Calculated properties

crystal  symmetry  case  functional  remark  result
monoclinic ZrO2  P21/c  Ba on Zr's site, net spin 1 μB at charge -1 and 0 μB at charge -2  DFT-HSE06  one charge is never the lowest (negative U)  (-1/-2) double acceptor level above the valence band 1.48 eV; (-1/-2) double acceptor level below the conduction band 3.81 eV
zircon-type hafnium(IV) silicate  -  Ge_Hf, spin state with total moment 1 μB for defect charge -1 and 0 μB for defect charge -2  DFT-r2SCAN  one charge is never the lowest (negative U); this method missed its lab check  (-1/-2) double acceptor level above the valence band 3.17 eV; (-1/-2) double acceptor level below the conduction band 2.82 eV
MgZnO2  Pmc21, orthorhombic  K_Mg, ordered phase of the alloy  DFT-HSE06  the host's gap may be too narrow; not checked against measurements  (+1/0) donor level above the valence band 0.47 eV; (+1/0) donor level below the conduction band 3.40 eV; (0/-1) acceptor level above the valence band 0.92 eV; (0/-1) acceptor level below the conduction band 2.94 eV
elemental silicon  -  Li_i–Au_Si complex, spin state with total moment 3 μB for defect charge +1 and 2 μB for defect charge 0  DFT-HSE06  the spin is unsure  (+1/0) donor level above the valence band 0.25 eV; (+1/0) donor level below the conduction band 0.89 eV
ScAl7N8  Cm, monoclinic  Ag_i, ordered phase of the alloy  G0W0@r2SCAN + r2SCAN relaxation energies  a lower state may be missing; not converged with the cell's size; less sure for a partly filled d or f shell; the host's gap may be too narrow; not checked against measurements  (+1/-1) transition level above the valence band 4.82 eV
zinc-blende SiGe  -  Vac_Si–B_Si complex, chemically ordered alloy, total spin moment of 0 μ_B in the +1 charge state and 1 μ_B in the 0 charge state  HISS  the same atoms are lower as another defect; this method missed its lab check  (+1/0) donor level above the valence band 0.29 eV; (+1/0) donor level below the conduction band 1.06 eV
As substitutional at the Se site of freestanding single-layer 1T-HfSe2  -  -  dielectric-dependent range-separated hybrid r2SCAN  a shallow level, mostly set by the cell's size; depends on the cell's size; one charge is never the lowest in HSE06 (negative U); such values missed their lab check  (0/-1) acceptor level above the valence band 0.60 eV; (0/-1) acceptor level below the conduction band 1.46 eV; charge-state transition energy E(0/-1) on the absolute vacuum scale -5.90 eV
Pb2ZrTiO6  R3m  Nb on Pb's site, on the 3a site with 9 O neighbours at a mean 2.77 Å  G0W0@r2SCAN + r2SCAN relaxation energies  a lower state may be missing; less sure for a partly filled d or f shell; the host's gap is unsure; not converged with the cell's size; not checked against measurements  (+3/+2) triple donor level above the valence band 2.81 eV
monoclinic HfO2  P21/c  N on O's site next to Ta on Hf's site, in its lowest form at each charge  DFT-HSE06  the pair may not be bound; its two charges lie on unlike sites or axes; not checked against measurements  (+3/0) transition level above the valence band 1.41 eV; pressure coefficient of the energy separation from the VBM up to the (+3/0) level -6 meV/GPa; pressure coefficient of the depth of the (+3/0) charge transition level below the conduction band edge 7 meV/GPa
silicon carbodiimide nitride  Aea2, orthorhombic  Sb_C  r2SCAN with HSE06 band edges  the carriers may be the host's own; a charge may not be stable; the host's gap may be too narrow; this method missed its lab check  (-1/-2) double acceptor level above the valence band 4.96 eV; (-1/-2) double acceptor level below the conduction band 0.82 eV
Ga3AlP4  P-43m, cubic  Ba_Ga, ordered phase of the alloy  G0W0@r2SCAN + r2SCAN relaxation energies  not converged with the cell's size; not checked against measurements  (+1/0) donor level above the valence band 0.43 eV; (0/-1) acceptor level above the valence band 1.12 eV
α-aluminum(III) oxide  -  Be_Al, spin state with total moment 2 μB for defect charge +1 and 1 μB for defect charge 0  HISS  this method missed its lab check  (+1/0) donor level above the valence band 1.35 eV; (+1/0) donor level below the conduction band 8.10 eV
4H-carborundum  -  F_i–Cl_C complex, at a hexagonal (h) C lattice site, total spin moment 0 μB in the 0 charge state and 1 μB in the -1 charge state, a metastable rather than ground state in the 0 charge state  HISS  this method missed its lab check  (0/-1) acceptor level above the valence band 3.28 eV; (0/-1) acceptor level below the conduction band 0.40 eV
beta-Ga2O3  C2/m  Be on Ga's site next to S on O's site, in its lowest form at each charge  DFT-r2SCAN  its two charges lie on unlike sites or axes; not checked against measurements  (+3/+1) transition level above the valence band 0.82 eV; pressure coefficient of the energy separation from the VBM up to the (+3/+1) level -24 meV/GPa; pressure coefficient of the depth of the (+3/+1) charge transition level below the conduction band edge 69 meV/GPa
tetragonal lead(II) titanate  P4mm, tetragonal  substitutional vanadium on the Ti site  DFT-HSE06  less sure for a partly filled d or f shell; the host's gap is unsure; this method missed its lab check  (+1/0) donor level above the valence band 1.05 eV; (+1/0) donor level below the conduction band 2.07 eV; (0/-1) acceptor level above the valence band 2.37 eV; (0/-1) acceptor level below the conduction band 0.74 eV
an extra Au atom in hydrogenated amorphous silicon nitride (SiN:H) with 20% H  -  mean over cells' lowest sites  DD-PBE0 on r2SCAN geometries  not checked against measurements; the glass is a bond-switching model; the guest binds to a flaw of the glass in some cells  (+3/+1) transition level above the valence band 1.13 eV; (+1/-1) transition level above the valence band 3.26 eV
tetragonal SrTiO3  I4/mcm  Ag on Ti's site, net spin 1 μB at charge -2 and 0 μB at charge -3  HISS  depends on the cell's size; may include a distortion of the host itself; this method missed its lab check  (-2/-3) triple acceptor level above the valence band 2.70 eV; (-2/-3) triple acceptor level below the conduction band 1.36 eV
CH on S's site in free-standing monolayer 1T-ZrS2  -  -  r2SCAN+rVV10+SOC  one charge is never the lowest in HSE06 (negative U); such values missed their lab check  (+1/0) donor level above the valence band 0.82 eV; (+1/0) donor level below the conduction band 0.68 eV; charge-state transition energy E(+1/0) on the absolute vacuum scale -5.94 eV; (0/-1) acceptor level above the valence band 0.24 eV; (0/-1) acceptor level below the conduction band 1.25 eV; charge-state transition energy E(0/-1) on the absolute vacuum scale -6.52 eV
hafnium zirconate  Pc, monoclinic  H_i–W_Hf complex, total spin moment of 2 μB in the -1 charge state and 1 μB in the -2 charge state, with a metastable structure in the -1 charge state  DFT-HSE06  -  (-1/-2) double acceptor level above the valence band 4.53 eV; (-1/-2) double acceptor level below the conduction band 1.09 eV
zircon (ZrSiO4)  -  Ni_Si  DFT-HSE06  less sure for a partly filled d or f shell; a charge may not be stable; the carriers may be the host's own; the host's gap may be too narrow; this method missed its lab check  (-2/-3) triple acceptor level above the valence band 6.39 eV; (-2/-3) triple acceptor level below the conduction band 0.07 eV
beta-trisilicon tetranitride  -  Ti_Si–C_Si complex, total spin moment of 1 μB in the -1 charge state and 0 μB in the -2 charge state, with a metastable structure in the -1 charge state  DD-r2SCAN  the spin is unsure  (-1/-2) double acceptor level above the valence band 3.94 eV; (-1/-2) double acceptor level below the conduction band 3.01 eV
GaAlSb2  P-4m2, tetragonal  C_Ga, ordered phase of the alloy  DD-RSH-CAM  spin-orbit coupling matters here, and is left out; this method missed its lab check  (+1/0) donor level above the valence band 0.58 eV; (+1/0) donor level below the conduction band 0.58 eV; (0/-1) acceptor level above the valence band 0.88 eV; (0/-1) acceptor level below the conduction band 0.29 eV
MgZn7Se8  F-43m, cubic  P_Zn, ordered-alloy host, Wyckoff position 24g, coordinated by 4 Se atoms (mean bond length 2.46 Å)  DFT-HSE06  the host's gap may be too narrow  (+1/0) donor level above the valence band 1.68 eV; (+1/0) donor level below the conduction band 0.82 eV; (0/-1) acceptor level above the valence band 2.04 eV; (0/-1) acceptor level below the conduction band 0.45 eV
ferroelectric LiTaO3  R3c  Br on O's site  DFT-HSE06  the host's gap is unsure; this method missed its lab check  (+3/+1) transition level above the valence band 1.47 eV; (+3/+1) transition level below the conduction band 3.95 eV; (+1/0) donor level above the valence band 5.18 eV; (+1/0) donor level below the conduction band 0.25 eV
InAl3As4  P-43m, cubic  Ti_Al, ordered phase of the alloy  r2SCAN with HSE06 band edges  less sure for a partly filled d or f shell; this method missed its lab check  (+1/0) donor level above the valence band 0.86 eV; (+1/0) donor level below the conduction band 1.29 eV; (0/-1) acceptor level above the valence band 1.69 eV; (0/-1) acceptor level below the conduction band 0.46 eV
rhombohedral LaAlO3  R-3c  Sb on Al's site, in its lowest form at each charge  DFT-HSE06  not checked against measurements  (+2/0) transition level above the valence band 4.41 eV
Ti on Se's site in free-standing monolayer InSe  -  -  DFT-HSE06  the same atoms are lower as another defect; such values missed their lab check  (+1/0) donor level above the valence band 0.90 eV; (+1/0) donor level below the conduction band 1.36 eV; charge-state transition energy E(+1/0) on the absolute vacuum scale -5.53 eV; (0/-1) acceptor level above the valence band 2.30 eV; (0/-1) acceptor level below the conduction band -0.03 eV; charge-state transition energy E(0/-1) on the absolute vacuum scale -4.13 eV
silicon adatom on free-standing single-layer 1T-HfS2  -  -  r2SCAN+rVV10+SOC  such values missed their lab check  (+2/+1) double donor level above the valence band 0.92 eV; (+2/+1) double donor level below the conduction band 0.64 eV; charge-state transition energy E(+2/+1) on the absolute vacuum scale -5.72 eV; (+1/0) donor level above the valence band 1.28 eV; (+1/0) donor level below the conduction band 0.29 eV; charge-state transition energy E(+1/0) on the absolute vacuum scale -5.37 eV
one excess Pd atom in hydrogenated a-SiCN at 39 at.% H  -  most stable site in each amorphous cell, cell-averaged  r2SCAN+rVV10 on r2SCAN geometries  not checked against measurements; the glass is a bond-switching model  (+2/0) transition level above the valence band 0.37 eV; (0/-1) acceptor level above the valence band 3.22 eV
gallium monophosphide  -  Ir_Ga, spin state with total moment 1 μB for defect charge +1 and 0 μB for defect charge 0  DFT-HSE06  the spin is unsure  (+1/0) donor level above the valence band 0.63 eV; (+1/0) donor level below the conduction band 1.63 eV
aluminium nitride  -  Ag_Al, spin state with total moment 2 μB for defect charge 0 and 1 μB for defect charge -1  DFT-r2SCAN  this method missed its lab check  (0/-1) acceptor level above the valence band 1.34 eV; (0/-1) acceptor level below the conduction band 3.57 eV
tungstia  P21/c, monoclinic  Ru_i  DFT-HSE06  a lower state may be missing; a less sure level; less sure for a partly filled d or f shell; the host's gap is unsure; this method missed its lab check  (+5/+4) transition level above the valence band 1.40 eV; (+5/+4) transition level below the conduction band 1.76 eV; (+4/+3) transition level above the valence band 2.06 eV; (+4/+3) transition level below the conduction band 1.11 eV; (+3/+2) triple donor level above the valence band 2.49 eV; (+3/+2) triple donor level below the conduction band 0.67 eV